Simulation summary

According to scalar-relativistic r2SCAN, a two-atom system of uncharged P and Sc in free space (lowest electronic state found, head-on collision, vs. center-of-mass energy) (remark: not checked against measurements) has a minimum internuclear distance at a collision energy of 1000 eV of 0.4438 Å and a minimum internuclear distance at a collision energy of 3000 eV of 0.2878 Å. At the LDA level, polar orthorhombic HfO2 (space group 29) with cation-site Ni at 6.25% and compensating O vacancies on 3.12% of the O sublattice (unstressed, one Hf30Ni2O62 special quasi-random structure, single-domain, long axis labelled 1, positive 3 along the polarization relative to the fluorite parent phase) (remark: not checked against measurements; the gap is narrow, which makes responses unsure) shows an elastic constant C44 of 80 GPa, an elastic constant C55 of 85 GPa and an elastic constant C66 of 113 GPa.